Calculations on Pb₂ZrSnO₆ (Pmm2, #25) ((001) biaxial strain, ε = -1%) with hybrid DFT (HSE06) yield a theoretical band gap of 3.86 eV. With hybrid DFT (HSE06), we obtain for Ga₆As₅Sb (P3m1, #156) (fixed Al₆As₅Sb cell) a theoretical band gap of 0.44 eV.